Computed values

1. B27 titanium monosilicide(0 1 0) surface, t<sub>film</sub> = 7.3 Å: r²SCAN γ<sub>surf</sub> 2.0 J m⁻²